Crystal; Theory; Longest Al-H bond length in the adsorbate [Å]
AlH2(N(CH3)2) on the Al-terminated RuAl(100) surface; rev-vdW-DF2; 1.75
AlH2(N(CH3)2) adsorbed on Al-terminated γ-TiAl(110); rev-vdW-DF2; 1.80
AlH2(CH2CHCH2) adsorbed on Al/Ni-terminated NiAl(110); rev-vdW-DF2; 1.85